{"formula": "H-covered Ru(101̄0) at a coverage of 1.1 H atoms/nm², starting from the clean surface", "case": "0.92 nm^2 surface supercell", "xc": "r²SCAN+rVV10", "remark": "from a provisional projection; r2SCAN+rVV10's magnetism here may be an artefact", "baseline mean ICOHP per surviving Ru–Ru back bond, prior to modification, surface Ru that goes on to bond 1 added H [eV]": -1.64, "mean ICOHP per intact Ru–Ru back bond in the modified surface, surface Ru carrying 1 added H [eV]": -1.55}